Simulation summary

According to PBEsol, monoclinic PbZn₂Ba₂ [C2/c] has a theoretical band gap of 0.0 eV.
According to PBEsol+SOC, hexagonal ScPo [P6₃/mmc] has a theoretical band gap of 0.0 eV.